At the PBE+D3(BJ) level, orthorhombic Ti<sub>2</sub>Cl<sub>3</sub>I<sub>3</sub> (Amm2) (+1% uniaxial strain along [100]) shows a net magnetization of 0.04 μB/atom.
At the LDA (VWN) level, rhombohedral CoFe (R-3m) shows a net magnetization of 1.56 μB/atom. Experimentally, CoFe (Pm-3m) has a saturation moment per atom of 2.5 μB (0 K).
According to DFT-PBE, trigonal NiMnP<sub>2</sub> (P-3m1) has a net magnetization of 0.45 μB/atom.
At the r2SCAN+rVV10 level, monoclinic Mn<sub>2</sub>STe (Cm) shows a net magnetization of 2.50 μB/atom.
At the DFT-r2SCAN level, K2Mn9O19 (C2/m) shows a net magnetization of 0.90 μB/atom.
According to rSCAN, cubic K<sub>3</sub>CoF<sub>6</sub> (potassium hexafluorocobaltate(III)) (Fm-3m) (+4.5% biaxial strain in the (001) plane, other dimensions held) has a net magnetization of 0.40 μB/atom.
According to DFT-PBEsol, trigonal V<sub>2</sub>Hf<sub>3</sub> (P3m1) (on the lattice of Hf3Ta2) has a net magnetization of 0.38 μB/atom.
At the DFT-PBE level, tetragonal CoSrSO<sub>2</sub> (P4/mmm) shows a net magnetization of 0.00 μB/atom.
According to DFT-PBEsol, rhombohedral Cr<sub>2</sub>Se<sub>3</sub> (chromium(III) selenide) (R-3) (+2.25% uniaxial strain along [0001]) has a net magnetization of 0.00 μB/atom.
At the DFT-PBE level, Sr2RuNbO6 (I4/m) shows a net magnetization of 0.10 μB/atom.
At the DFT-PBEsol level, tetragonal NiPdFe<sub>2</sub> (P4/mmm) (on the lattice of Fe2CoNi) (remark: doubtful) shows a net magnetization of 1.61 μB/atom.
At the AM05 level, Mo4AlS8 (F-43m) (at 1.5 GPa) (remark: doubtful: the smearing may have much effect on the result) shows a net magnetization of 0.01 μB/atom.